Q: What does PET-OMAD-S (machine-learned potential) give for the (100) surface of HfMoSi (space group Pnma) (6.9 Å film)?
A: The surface energy is 3.00 J/m².

Task: estimate the SevenNet-0 (machine-learned potential) result for a (110)-oriented surface of chromium silicide (CrSi2) (space group I4/mmm) (6.5 Å thick film).
Answer: surface energy 1.77 J/m²

Q: What does DFT-LDA give for a (010)-oriented surface of zinc cadmium mercury telluride (Zn2CdHg3Te6) (space group Cm) (13.4 Å thick film)?
A: The surface energy is 0.34 J/m².

Q: What does DFT-LDA give for a (11-20)-oriented surface of BaCO3 (space group R3m) (5.4 Å thick film) (remark: doubtful: it includes the strain energy of another functional's geometry)?
A: The surface energy is 0.57 J/m².

Task: estimate the PW91 result for a (11-20)-oriented surface of Mo-Ru compound MoRu (space group P-6m2) (9.7 Å thick film) (remark: doubtful: it includes the strain energy of another functional's geometry).
Answer: surface energy 2.58 J/m²

Q: What does MACE-MPA-0 (machine-learned potential) give for a (010)-oriented surface of ordered Mg0.75Zn0.25O (space group C2/m) (6.0 Å thick film)?
A: The surface energy is 1.82 J/m².

Q: What does DFT (PBE) give for the (100) surface of α-ThSi2-type LaSi2 (space group I41/amd) (6.4 Å film) (remark: doubtful: it includes the strain energy of another functional's geometry)?
A: The surface energy is 0.99 J/m².

Q: What does DFT-LDA give for a (111)-oriented surface of Y-Pb compound YPb3 (space group Pm-3m) (8.5 Å thick film) (remark: doubtful: it includes the strain energy of another functional's geometry)?
A: The surface energy is 0.57 J/m².

Q: What does PBE+rVV10L give for the (100) surface of HfO2 (space group P42/nmc) (7.1 Å film) (remark: doubtful: it includes the strain energy of another functional's geometry)?
A: The surface energy is 1.28 J/m².

Q: What does r2SCAN meta-GGA give for a (110)-oriented surface of HfO4Si (space group I4_1/amd) (11.7 Å thick film) (remark: doubtful: it includes the strain energy of another functional's geometry)?
A: The surface energy is 1.53 J/m².

Task: estimate the MACE-MPA-0 (machine-learned potential) result for a (110)-oriented surface of W-Mo compound W3Mo4 (space group C2/m) (12.9 Å thick film).
Answer: surface energy 3.18 J/m²

Task: estimate the DFT (PBE) result for the (11-20) surface of theta-TaN (space group P-6m2) (7.4 Å film).
Answer: surface energy 3.09 J/m²

Task: estimate the PET-OMat-S (machine-learned potential) result for a (111)-oriented surface of Au (space group Im-3m) (13.1 Å thick film).
Answer: surface energy 0.91 J/m²
Experiment gives Au (fcc, Fm-3m) a mean surface energy of 1.4 J/m² (solid surface tension).

Q: What does MACE-MPA-0 (machine-learned potential) give for the (001) surface of Cu2MnSn (space group Cmcm) (6.5 Å film)?
A: The surface energy is 0.92 J/m².

Task: estimate the r²SCAN+SOC result for the (11-20) surface of NbAlMo (space group P3m1) (9.0 Å film) (remark: doubtful: it includes the strain energy of another functional's geometry).
Answer: surface energy 2.31 J/m²

Task: estimate the DFT (PBEsol) result for a (110)-oriented surface of double perovskite Ba2O6TaY (space group Fm-3m) (6.0 Å thick film).
Answer: surface energy 1.31 J/m²